DFT results

surface oxygen on a monolayer Rh film on Pt(111) after 3 × 10⁻⁶ Torr·s of O2 at 350 K was studied in BEEF-vdW (VASP), where its differential adsorption energy of atomic oxygen at the coverage reached equals -1.82 eV and its average adsorption energy E_ads per oxygen adatom equals -2.09 eV.